DFT results

## Sr2Au3Ga (Pmm2, No. 25), Al(Ga), 1 in 4
r2SCAN results
a: 4.055 Å
cell length b: 4.630 Å
unit cell dimension c: 8.075 Å
mean distance between the dopant and its 3 nearest neighbours: 2.527 Å
change in cell volume per atom: 0.262 %